{"formula": "solute carbon at the asymmetric (8 -9 1 5)/(4 -3 -1 -15) interface between two hcp ruthenium grains misoriented by 86°", "case": "putative ground state, 3.86 solutes/nm²", "xc": "RPBE", "remark": "not checked against measurements; the solute changed the boundary's structure", "per-solute average segregation energy vs. the ground-state site in bulk Ru, negative if bound [eV]": -1.41}